Simulation summary

With HSE06 on r2SCAN geometries, we obtain for an O atom (bonded to 1 In, 1 Ga and 2 Zn; 2.85 Å from the defect) at an O vacancy holding one H (charge -1; as H on metal; the missing O was bonded to 1 In, 1 Ga and 1 Zn; nearest metals In at 1.8 Å, Zn at 1.9 Å, Ga at 2.1 Å, In at 2.7 Å and In at 3.5 Å) in amorphous InGaZnO4 (remark: such values missed their lab check; a learned potential made the glass; it may ionize in a larger cell; metals trap two of the electrons, and in HSE06 such forms are almost never as stable as charge +1) a C_Q(¹⁷O) of -1.40 MHz.